Calculated properties

| Compound | Space group | Case | Method | Elastic Debye temperature [K] |
|---|---|---|---|---|
| MgSO4 | Cmcm | at 5 GPa | r2SCAN meta-GGA | 693.9 |
| SrCaAlNbO₆ | F4̄3m, No. 216 | - | DFT (PBEsol) | 685.5 |
| MgLaCuAu | R3m, No. 160 | - | DFT (PBEsol) | 219.5 |
| Rb₂LiAgThO₄ | Cm, No. 8 | - | DFT (PBEsol) | 240.2 |